Calculated properties

Formula	System	Theory	Remark	Result
single gas-phase pair of neutral Cl and Te atoms	lowest electronic state found, relative to the separated-atom limit	scalar-relativistic LDA	not checked against measurements	interaction energy at a separation of 1.2 Å 68.43 eV; interaction energy at a separation of 1.3 Å 44.66 eV; interaction energy at a separation of 1.4 Å 28.10 eV; interaction energy at a separation of 1.5 Å 16.76 eV; interaction energy at a separation of 1.6 Å 9.126 eV; interaction energy at a separation of 1.8 Å 0.781 eV
an isolated pair of neutral Co and Ba atoms	lowest electronic state found, relative to the separate atoms	scalar-relativistic MP2	not checked against measurements	interaction energy at a separation of 0.45 Å 3051.6 eV; interaction energy at a separation of 0.5 Å 2173.3 eV; interaction energy at a separation of 0.6 Å 1180.8 eV; interaction energy at a separation of 0.7 Å 691.4 eV; interaction energy at a separation of 0.8 Å 411.7 eV; interaction energy at a separation of 0.9 Å 243.4 eV
single gas-phase pair of neutral Al and Y atoms	lowest electronic state found, relative to the separated-atom limit	scalar-relativistic CCSD(T)	not checked against measurements	interaction energy at a separation of 2 Å 2.258 eV; interaction energy at a separation of 2.2 Å 0.613 eV
single gas-phase pair of neutral Cl and Rh atoms	lowest electronic state found, relative to the separated-atom limit	scalar-relativistic PBE0	not checked against measurements	interaction energy at a separation of 2 Å -3.023 eV